Simulation summary

Task: estimate the HISS result for a Si dangling bond (backed by two Si and one Ge, a model of the Pb1 centre) near the interface of SiO₂ on biaxially strained Si₀.₇₅Ge₀.₂₅(001) (in-plane lattice constant of Si) (1.0 angstroms inside the Si₀.₇₅Ge₀.₂₅ from interface 1) (remark: one site in one model; one charge is only metastable; the same calculation in HSE06 failed its lab check on Si and SiC).
Answer: transition level above valence band of Si0.75Ge0.25 (+1/0) -0.05 eV

Task: estimate the PBEsol result for Al solute at the Σ5(210)[001] STGB in fcc Cu (0.86 nm² per solute atom) (remark: only its sign in r2SCAN was checked against measurements).
Answer: Rice-Wang change in the work of separation per solute atom (negative if embrittling) (solute left where the cleavage finds it) 0.15 eV

Q: What does r2SCAN give for an H atom (neighbours Zn at 1.73 Å (which has 4 O), In at 1.87 Å (5 O); nearest O at 2.36 and 2.39 Å) at interstitial H (charge 0; as H on metal; nearest metals Zn at 1.7 Å, In at 1.9 Å, In at 2.8 Å, Zn at 2.9 Å and Zn at 3.0 Å) in amorphous indium gallium zinc oxide with an atomic ratio of In:Ga:Zn = 3:1:2 (remark: a learned potential made the glass; the structure isn't a minimum in HSE06; this form is never the stable one in HSE06)?
A: The isotropic ¹H hyperfine coupling is 363 MHz, the principal ¹H hyperfine value (smallest in size) is 361 MHz, the principal ¹H hyperfine value (middle in size) is 363 MHz and the principal ¹H hyperfine value (largest in size) is 366 MHz.

Task: estimate the PBEsol ΔSCF on r²SCAN geometries result for P on Ge's site next to a vacancy of Ge in diamond-cubic Ge (Fd-3m) (at the measured lattice, charge -3, atom: Ge with 5 Ge at 2.50 to 3.22 Å, 2.0 Å from the defect) (remark: such values missed their lab check; one k-point can split like atoms by about 0.3 eV; less sure, as charge may have moved towards the hole).
Answer: core-level Ge 2p binding-energy shift (relative to the perfect crystal) -1.10 eV

Task: estimate the B3LYP-D4/C-PCM with no outer waters result for [WO₂(C₂O₄)(OH)₂]²⁻ dissolved in water (distorted octahedral, singlet, ligand bound by 2 carboxyl O; ligand, in any protonation state: oxalate).
Answer: highest harmonic wavenumber 3801 cm-1

Q: What does CCSD(T)//ωB97X-D3(BJ) give for the GaH₃⁺ (weakly bound cluster of fragments) + CO + 2e⁻ product channel of electron collisions with GaH₃(CO) in the gas phase (remark: not checked against measurements)?
A: The thermochemical threshold energy at 0 K is 10.57 eV.

Task: estimate the PBEsol result for a rutile TiO₂/HfO₂ (100) superlattice (2 and 1 cation planes in turn, stress-free, space group Pnn2, the ideal rutile cell's axes) (remark: the same calculation in PBEsol on the r2SCAN+rVV10 structure missed its lab check; the rutile cell can't hold a distortion that may lower it).
Answer: optical permittivity along a 6.09, optical permittivity along b 6.16 and optical permittivity along c 6.60

Q: What does scalar-relativistic r²SCAN give for a neutral As atom interacting with a neutral Pb atom in vacuum (sign convention: + for a positive Pb end, state: lowest found)?
A: The dipole moment (0.8 Å apart) is -0.99 D, the dipole moment (0.9 Å apart) is -0.62 D, the dipole moment (1 Å apart) is -0.42 D, the dipole moment (1.1 Å apart) is -0.19 D, the dipole moment (1.2 Å apart) is 0.03 D and the dipole moment (1.3 Å apart) is 0.23 D.

Task: estimate the r²SCAN on r²SCAN+rVV10 geometries result for a free-standing HfO₂ slab (parent phase: cubic Fm-3m, orientation: (110), cation layers: 8) (H₂O adsorbed on both faces, 3 per 36 Å² on each) (remark: not checked against measurements; the film left that phase as it relaxed, and what it became depends on the search).
Answer: excess energy per surface area (mean of both faces, relative to the crystal and free H2O at 0 K) -0.871 J/m² and energy relative to the bulk monoclinic (P21/c) phase and free H2O at 0 K -10.9 meV per cation

Q: What does DD-RSH-CAM give for a vanadium atom occupying a silicon lattice site in α-Si₃N₄ (at the 6c position, 4 × N at ⟨d⟩ = 1.74 Å) (remark: a charge may not be stable; the carriers may be the host's own; this method missed its lab check)?
A: The lowest stable charge is -4 e.

Task: estimate the a mean-field microkinetic model on optB88-vdW//rev-vdW-DF2 (worse than guessing on published processes) result for O₃-based thermal ALD of ruthenium from [Ru(η⁶-p-cymene)(η⁴-1,3-cyclohexadiene)] on Ru(0001) (doses: 10 Pa for 2 s then 100 Pa for 10 s, with 5 s purges, chd: 1,3-cyclohexadiene, cymene: p-cymene) (remark: this model missed its lab check; the model has no sink for the precursor's carbon, so any that stays limits growth; no growth of Ru, with solid RuO2 favoured; that may be false, as this functional puts deposition too far uphill).
Answer: net Ru growth per cycle (100 °C) 0.00 atoms/nm² and net Ru growth per cycle (200 °C) 0.00 atoms/nm²

Q: What does r²SCAN-D4/SMD//B3LYP-D4 with no outer waters give for the aqueous conversion of [ZrF4(H2O)4] (dodecahedral, singlet) to [ZrF4(H2O)2] (octahedral, singlet) (reaction balanced with liquid water) (remark: not checked against measurements)?
A: The standard Gibbs energy change at 25 °C is -21.9 kJ/mol.